1. Cu₃Si₂ in R-3m, rhombohedral: PET-OMAD-S (machine-learned potential) (remark: without LO-TO splitting) highest-frequency Γ mode without LO–TO splitting 336 cm^-1
2. NbCo2Cu in P4/mmm: r²SCAN (remark: without LO-TO splitting) highest-frequency Γ mode without LO–TO splitting 266 cm^-1
3. B27 HfB: PBEsol (remark: without LO-TO splitting) highest-frequency Γ mode without LO–TO splitting 663 cm^-1
4. K2AsBr5 in C2: r²SCAN (remark: without LO-TO splitting) highest-frequency Γ mode without LO–TO splitting 238 cm^-1